crystal; space group; theory; result
La5Al2Ge; #140; r2SCAN meta-GGA; "maximum ρλ over the transport axes 43.2 ×10⁻¹⁶ Ω m²; charge-current spin polarization Pj 15 %"
La4MgMn3O12; #2; r2SCAN+U; "maximum ρλ over the transport axes 125 ×10⁻¹⁶ Ω m²; charge-current spin polarization Pj 100 %"
La5Si2Te; #140; r2SCAN meta-GGA; "maximum ρλ over the transport axes 35.4 ×10⁻¹⁶ Ω m²; charge-current spin polarization Pj 16 %"
SrCo2Si2; #63; r2SCAN meta-GGA; maximum ρλ over the transport axes 595 ×10⁻¹⁶ Ω m²
Ni14GaSn; #123; r2SCAN meta-GGA; "maximum ρλ over the transport axes 11.9 ×10⁻¹⁶ Ω m²; charge-current spin polarization Pj 49 %"
CaLaPdSn2; C2/m; r2SCAN meta-GGA; maximum ρλ over the transport axes 39.6 ×10⁻¹⁶ Ω m²
LaPd4In2Ga; #166; r2SCAN meta-GGA; maximum ρλ over the transport axes 27.5 ×10⁻¹⁶ Ω m²
Pt5InAs; P4/mmm; r2SCAN meta-GGA; maximum ρλ over the transport axes 48.3 ×10⁻¹⁶ Ω m²
BaNiIn; C2/m; r2SCAN meta-GGA; maximum ρλ over the transport axes 56.9 ×10⁻¹⁶ Ω m²
YScAu4; #123; r2SCAN meta-GGA; maximum ρλ over the transport axes 18.5 ×10⁻¹⁶ Ω m²
NiPd6Sn; #123; r2SCAN meta-GGA; maximum ρλ over the transport axes 14.3 ×10⁻¹⁶ Ω m²
CaMg2; #139; r2SCAN meta-GGA; maximum ρλ over the transport axes 14.5 ×10⁻¹⁶ Ω m²